Task: estimate the PBEsol result for a (010) film of MgSiPAs (about 8 Å thick ({110} on the underlying tetragonal axes), with Sb for the outermost As).
Answer: ionization energy 5.1 eV

Q: What does vdW-DF2 give for the (100) facet of VAlO₃ (space group P2₁/m) (19.6 Å slab) (remark: not the ground state)?
A: The ionization energy is 5.0 eV.